Calculated properties

1. gas-phase ion-pair dissociation e⁻ + CHFCl₂ → CFCl₂⁺ + H⁻ + e⁻: CCSD(T)//ωB97X-D3(BJ) (remark: not checked against measurements) 0 K thermochemical threshold energy 11.63 eV
2. gas-phase ion-pair dissociation e⁻ + InCl₂I → InCl₂⁺ + I⁻ + e⁻: CCSD(T)//ωB97X-D3(BJ) (remark: not checked against measurements) 0 K thermochemical threshold energy 7.79 eV
3. the gas-phase dissociative ionization e⁻ + MoCl2Br2 → MoCl2Br⁺ + Br + 2 e⁻: CCSD(T)//ωB97X-D3(BJ) (remark: not checked against measurements; some of this molecule's thresholds have a large triples correction) 0 K thermochemical threshold energy 11.62 eV
4. gas-phase dissociative ionization e⁻ + BMeI → BI⁺ + CH3 + 2 e⁻: CCSD(T)//ωB97X-D3(BJ) (remark: not checked against measurements) 0 K thermochemical threshold energy 12.09 eV
5. gas-phase DEA reaction CoHCl + e⁻ → CoCl + H⁻: r2SCAN-D4//ωB97X-D3(BJ) (remark: not checked against measurements) 0 K thermochemical threshold energy 1.94 eV
6. gas-phase dissociative electron attachment e⁻ + Mo(iPrCp)2H2 → Mo(iPrCp)H2⁻ + iPrCp: B2GP-PLYP-D3(BJ)//ωB97X-D3(BJ) (remark: not checked against measurements; the double hybrid and the other functionals disagree; a ground state's spin is unsure) 0 K thermochemical threshold energy 4.53 eV
7. dissociative electron capture by gaseous Ga(SiH₃)₂ to form the Ga(SiH₃)⁻ anion and neutral SiH₃: ωB97M-V//ωB97X-D3(BJ) (remark: not checked against measurements) 0 K thermochemical threshold energy 0.85 eV
8. gas-phase dissociative electron attachment e⁻ + ZrCl3(OtBu) → ZrCl2(OtBu)⁻ + Cl: ωB97M-V//ωB97X-D3(BJ) (remark: not checked against measurements) 0 K thermochemical threshold energy 4.06 eV
9. gas-phase dissociative electron attachment e⁻ + ZrCp2Cl → ZrCp2⁻ + Cl: B2GP-PLYP-D3(BJ)//ωB97X-D3(BJ) (remark: not checked against measurements) 0 K thermochemical threshold energy 4.96 eV
10. gas-phase dissociative electron attachment e⁻ + SiBr(OMe) → SiBr⁻ + OCH3: r2SCAN-D4//ωB97X-D3(BJ) (remark: not checked against measurements) 0 K thermochemical threshold energy 3.02 eV
11. dissociative electron capture by gaseous SbHCl to give SbCl⁻ and atomic hydrogen: r2SCAN-D4//ωB97X-D3(BJ) (remark: not checked against measurements) 0 K thermochemical threshold energy 1.03 eV
12. the gas-phase dissociative electron attachment e⁻ + MgF(OH) → MgF + OH⁻: B2GP-PLYP-D3(BJ)//ωB97X-D3(BJ) (remark: not checked against measurements) 0 K thermochemical threshold energy 2.85 eV